Q: What does DFT (PBE) give for Ti₂RuFeO₆ (#146)?
A: The formation energy per atom is -2.06 eV atom⁻¹.

Task: estimate the PET-OMAD-S (machine-learned potential) result for PtPdTe₂Se₂ (#6).
Answer: formation energy per atom -0.36 eV atom⁻¹

Task: estimate the optB88-vdW result for HfZrTiN₃ (#156) (remark: doubtful: it includes the strain energy of another functional's geometry).
Answer: formation energy per atom -1.98 eV atom⁻¹

Task: estimate the rev-vdW-DF2 result for Mn₄SeTe₃ (#99) (remark: not the ground state; doubtful: it includes the strain energy of another functional's geometry).
Answer: formation energy per atom -0.09 eV atom⁻¹

Q: What does DFT (LDA) give for Rb₂AuInI₆ (#123) (remark: doubtful: it includes the strain energy of another functional's geometry)?
A: The formation energy per atom is -1.02 eV atom⁻¹.

Task: estimate the DFT (PBEsol) result for ScAl₃O₆ (#8).
Answer: formation energy per atom -3.12 eV atom⁻¹

Q: What does DFT (PBEsol) give for ScAlGeO (#166)?
A: The formation energy per atom is -1.51 eV atom⁻¹.

Q: What does PET-OMat-S (machine-learned potential) give for PtNiTe₂ (#164)?
A: The formation energy per atom is -0.22 eV atom⁻¹.

Q: What does MACE-MPA-0 (machine-learned potential) give for Eu₂SrIrO₆ (#225)?
A: The formation energy per atom is -2.09 eV atom⁻¹.

Q: What does MACE-MPA-0 (machine-learned potential) give for Ga5AlN6 (R3)?
A: The formation energy per atom is -0.69 eV atom⁻¹.

Q: What does DFT (r2SCAN) give for Ti₇CoSi₈ (#6) (remark: doubtful: it includes the strain energy of another functional's geometry)?
A: The formation energy per atom is -0.65 eV atom⁻¹.

Task: estimate the DFT (PBEsol) result for Co₂Cu (#164).
Answer: formation energy per atom 0.07 eV atom⁻¹

Q: What does DFT (LDA) give for Y₄As₂Te₃ (#187)?
A: The formation energy per atom is -1.01 eV atom⁻¹.

Task: estimate the PET-OMat-S (machine-learned potential) result for SiGe (#13).
Answer: formation energy per atom 0.32 eV atom⁻¹

Task: estimate the DFT (r2SCAN) result for GeSi₅C₆ (#156).
Answer: formation energy per atom -0.24 eV atom⁻¹

Task: estimate the SevenNet-l3i5 (machine-learned potential) result for MgZnO₂ (#156) (P3m1 chemical order, 33% hetero-pairs).
Answer: formation energy per atom -2.04 eV atom⁻¹